{"formula": "hydrolysis of the Ge–O bond of Ge(OH)3-OH in aqueous solution", "case": "+3 explicit H2O, pure H2O, associative", "xc": "ωB97M-V/SMD//B3LYP-D4", "remark": "this method missed its lab check", "ΔE_elec of the adduct intermediate Int3 vs. separated reactants [kJ mol⁻¹]": -25.8, "ΔE_el(separated reactants → TS4, Ge–O scission) [kJ mol⁻¹]": -23.3, "electronic energy of the post-reactive complex measured from the reactants at infinite separation [kJ mol⁻¹]": -42.2}
{"formula": "Si–O bond cleavage in the silicon oxynitride cluster model Si(NH2)(OH)2-OSiH3 by H2F3⁻ in aqueous solution", "case": "plus 3 explicit H2O, etchant conc. 1 M, proceeding associatively", "xc": "ωB97M-V/SMD//B3LYP-D4", "remark": "this method missed its lab check", "ΔE_elec of the adduct intermediate Int3 vs. separated reactants [kJ mol⁻¹]": -112.7, "ΔE_el(separated reactants → TS4, Si–O scission) [kJ mol⁻¹]": -102.8, "electronic energy of the post-reactive complex measured from the reactants at infinite separation [kJ mol⁻¹]": -134.9}